DFT results

At the r2SCAN meta-GGA level, the (112) surface of La2Ni4GeSb3 [P-4m2] (remark: on (112), with the saddle 0.35 eV below the gas) shows a H₂O dissociation barrier starting from the gas-phase molecule at the r2SCAN level of 0.00 eV.

According to r2SCAN meta-GGA, the HfTiN₂ (110) surface [P4/mmm] (remark: on (110), with the saddle 0.53 eV below the gas) has a H₂O dissociation barrier starting from the gas-phase molecule at the r2SCAN level of 0.00 eV.

According to r2SCAN meta-GGA, the FeCoB (131) surface [Fmmm] (remark: on (131), O next to Co and Fe, H to B, Co and Fe) has a H₂O dissociation barrier starting from the gas-phase molecule at the r2SCAN level of 0.17 eV, a kinetic barrier to dissociation of surface-bound H₂O with the r2SCAN meta-GGA of 0.81 eV, a transition-state (TS) energy for H₂O splitting at the r2SCAN level of 0.17 eV and a DFT-r2SCAN energy of side-by-side H₂O dissociation products of -0.91 eV.

At the r2SCAN meta-GGA level, the Ba₃ScSb₃ (112̄0) surface [R3c] (remark: on (11−20), with the saddle 0.64 eV below the gas) shows a H₂O dissociation barrier starting from the gas-phase molecule at the r2SCAN level of 0.00 eV.

At the r2SCAN meta-GGA level, the Sr₃Cu₂Ga₃ (001) surface [C2/m] (remark: on the Sr side of (001), with the saddle 0.67 eV below the gas) shows a H₂O dissociation barrier starting from the gas-phase molecule at the r2SCAN level of 0.00 eV.

According to r2SCAN meta-GGA, the Hf₄TiN₄ (001) surface [I4/m] (remark: on (001), with the saddle 0.20 eV below the gas) has a H₂O dissociation barrier starting from the gas-phase molecule at the r2SCAN level of 0.00 eV.

At the r2SCAN meta-GGA level, the Li₅Cu₂Ge₂ (112̄0) surface [P3̄m1] (remark: on (11−20), with the saddle 0.82 eV below the gas) shows a H₂O dissociation barrier starting from the gas-phase molecule at the r2SCAN level of 0.00 eV.

At the r2SCAN meta-GGA level, the (201) surface of Mo2FeB2 [P4/mbm] (remark: on (201), with the saddle 0.07 eV below the gas) shows a H₂O dissociation barrier starting from the gas-phase molecule at the r2SCAN level of 0.00 eV.

According to r2SCAN meta-GGA, the Zr₃Al (100) surface [Pm3̄m] (remark: on the Zr side of (100), with the saddle 0.71 eV below the gas) has a H₂O dissociation barrier starting from the gas-phase molecule at the r2SCAN level of 0.00 eV.

According to r2SCAN meta-GGA, the CaNd₅Mg₃ (101̄0) surface [P6₃/mcm] (remark: on the CaNdMg side of (10−10)) has a H₂O dissociation barrier starting from the gas-phase molecule at the r2SCAN level of 0.00 eV.

According to r2SCAN meta-GGA, the Zr₂FeSi₂ (201̄) surface [C2/m] (remark: on (20−1), with the saddle 0.51 eV below the gas) has a H₂O dissociation barrier starting from the gas-phase molecule at the r2SCAN level of 0.00 eV.

At the r2SCAN meta-GGA level, the (001) surface of MgZr3Zn4 [I4/mmm] (remark: on the MgZr side of (001), with the saddle 0.38 eV below the gas) shows a H₂O dissociation barrier starting from the gas-phase molecule at the r2SCAN level of 0.00 eV.